Computed values

* an adatom of Y on free-standing monolayer 1T-SnS2: r²SCAN+rVV10 with spin–orbit coupling (remark: a shallow level, mostly set by the cell's size; depends on the cell's size; such values missed their lab check) trap level Et − Ev (0/+) 1.57 eV, donor ionization energy (0/+) 0.38 eV, absolute (+1/0) transition level (vacuum level = 0) -5.54 eV
* CH₃CCC(CH₃)O on Mo(110): detailed balance with unit sticking on r²SCAN+rVV10//rev-vdW-DF2 (remark: the same calculation in rev-vdW-DF2 missed its lab check on binding energies) log10 of the desorption rate constant in s⁻¹ at 200 °C -37.0, log10 of the desorption rate constant in s⁻¹ at 300 °C -27.0, log10 of the desorption rate constant in s⁻¹ at 400 °C -20.0
* HfO₂(001) (monoclinic, clean surface), ordered monolayer of the thiol C11H24OS (R-SH → RS* + H*, R = 11-hydroxyundecyl, H* on a surface anion): r²SCAN+rVV10 on rev-vdW-DF2 geometries (remark: this kind of calculation missed its lab check; at one density or more, includes a rearrangement of the surface) packing density with the lower energy per molecule (2.53 vs. 3.79) 3.79 molecules/nm²
* on Ru(101̄5), the step Ru(CH₃C(CH₂)CHC(CH₂)CH₂)(a) → Ru(a) + CH₃C(CH₂)CHC(CH₂)CH₂(a): r²SCAN+rVV10//rev-vdW-DF2 (remark: this method puts whole depositions too far uphill) reaction energy at infinite separation of the adsorbed species -0.20 eV
* reaction Ru(acac)2(CO)2(g) + AlCl3(g) + 5/2 H2(g) → RuAl(s) + 2 CH3CCC(CH3)O(g) + 2 CO(g) + 3 HCl(g) + 2 H2O(g), acac: acetylacetonate: rev-vdW-DF2 (remark: this method missed its lab check, putting depositions too far uphill) electronic contribution to the reaction energy 7.76 eV, ΔG_rxn (200 °C, each gas at 1 bar) 3.73 eV, ΔG_rxn (300 °C, each gas at 1 bar) 2.92 eV, ΔG_rxn (400 °C, each gas at 1 bar) 2.11 eV
* bare NiAl(110), Hf atom (bonded to 3 N and 5 C) of intact adsorbed HfCp(NMe2)3, coverage 1.08 per nm²: RPBE ΔSCF on r²SCAN+rVV10 geometries (remark: its lab check passed, but had no case like this; its calibration, in a metal, may not carry over; the hole is probably overscreened in this small cell; a charge-transfer final state, so the main line may lie higher; less sure for a transition metal in a compound) Hf 4f7/2 core-level binding energy (CLBE, Fermi-level reference, aligned to one measured peak) 16.21 eV
* the aqueous cleavage of the Si-O bond of Si(OSi(OH)3)(OH)2-OSi(OH)3 (a cluster model of SiO2) by water, 3 further explicit waters, in pure water, associative path: LC-ωPBE-D3(BJ)/SMD//B3LYP-D4 (remark: this method missed its lab check) free energy of the pre-reaction complex with respect to the isolated reactants at 25 °C -3.7 kJ/mol, Gibbs energy change from the separated reactants to the first intermediate (adduct) at 25 °C 75.9 kJ/mol, G(INT2, adduct) − G(separated reactants) at 25 °C 69.8 kJ/mol, Gibbs free energy of the product complex relative to the separated reactants at 25 °C 16.1 kJ/mol
* diamond (carbon), C self-interstitial next to a C self-interstitial, ground-state configuration in each charge state: HSE06 acceptor ionization energy (−/0) 4.87 eV, dε(0/-1)/dP, referenced to the VBM 11 meV/GPa, pressure coefficient of the depth of the (0/-1) charge transition level below the conduction band edge -6 meV/GPa
* unsupported w-ZnO(0001) film (P6_3mc, 4 cation layers), 2×2 in-plane supercell, A = 36 Å², 2 OH⁻ added to the positive termination and an equal number of H⁺ to the negative one: LDA on r²SCAN+rVV10 geometries (remark: not checked against measurements) surface energy γ (mean of both faces, relative to the crystal and free H2O at 0 K) 0.49 J m-2, formation energy from bulk wurtzite (P63mc) and free H₂O molecules at 0 K 137.0 meV per cation
* bare Co(0001), surface Co atom (bonded to H and 9 Co; level with the adsorbate-free surface's top heavy atom; one of 2 alike) beside the adsorbed product of the step EtSH → SEt* + H* (EtSH dissociates at a bond to H), coverage 1.19 per nm²: r²SCAN+rVV10 (remark: the product may have lower forms) cobalt–hydrogen bond length 1.74 angstrom, Co-Co bond length (min) 2.41 angstrom, longest Co–Co bond length 2.48 angstrom
* Ge-Ge bond-breaking step in germanium etching by aqueous F⁻ (cluster model GeH₂F-GeH₃), 3 more waters included explicitly, 1 mol dm⁻³ etchant, proceeds directly with no adduct: r²SCAN-D4/SMD//B3LYP-D4 (remark: this method missed its lab check; the change with temperature is unreliable; ωB97M-V's barriers for Ge and SiGe are far above those from measured etch rates) log10 k (Eyring, per bond, k in s⁻¹, 80 °C, 1 M etchant) -6.6
* lithium–argon neutral-atom pair in isolation, b = 0 trajectory on the lowest electronic state found, as a function of relative translational energy: scalar-relativistic MP2 (remark: not checked against measurements) r_min at 1000 eV 0.2378 angstrom, r_min at 3000 eV 0.1243 angstrom
* gaseous GeCp2, name: bis(cyclopentadienyl)germanium: binary-encounter-Bethe (BEB) theory on Hartree-Fock orbitals with an ωB97M-V threshold (remark: not checked against measurements) σ_ion (total, electron impact, 50 eV) 24.8 Å², σ_ion (total, electron impact, 70 eV) 25.8 Å², σ_ion (total, electron impact, 100 eV) 24.7 Å², σ_ion (total, electron impact, 200 eV) 19.2 Å², σ_ion (total, electron impact, 500 eV) 11.1 Å², σ_ion (total, electron impact, 1000 eV) 6.68 Å²
* excess oxygen atom in a-WSi₂, single-cell value, site of lowest energy, neighbors Si (1.70 Å), Si (1.75 Å), Si (1.91 Å): r2SCAN (remark: a learned potential made the glass) lowest of the three O vibrational frequencies with host atoms fixed 304 cm-1, vibrational wavenumber of O in the frozen host (intermediate of three modes) 401 cm-1, highest of the three local vibrational mode (LVM) frequencies of O in the frozen host 700 cm-1
* gaseous NiFCl, name: chlorofluoronickel: B2GP-PLYP-D3(BJ)//ωB97X-D3(BJ) (remark: not checked against measurements) vertical IP 11.88 eV, EA_v 2.97 eV, EA (adiabatic) 3.05 eV, vertical detachment energy (VDE) of the anion 3.20 eV
* Co(acac)2 adsorbed on Co/Si-terminated CoSi2(110), acac: acetylacetonate: r²SCAN+rVV10//rev-vdW-DF2 (remark: the same calculation in rev-vdW-DF2 missed its lab check on binding energies; may be bound too weakly, as this method favours another spin) harmonic Gibbs free energy of adsorption at 10 Pa and 200 °C -1.59 eV, harmonic Gibbs free energy of adsorption at 10 Pa and 300 °C -1.25 eV, harmonic Gibbs free energy of adsorption at 10 Pa and 400 °C -0.91 eV